{"formula": "PdPt₃Si₂", "sg": "Cm", "xc": "vdW-DF3-opt2", "theoretical band gap [eV]": 0.00}
{"formula": "In₂CuAuS₄", "sg": "I-4", "xc": "PET-OMAD-S (machine-learned potential)", "lowest optical phonon at the zone centre (negative if imaginary) [cm⁻¹]": -32.50}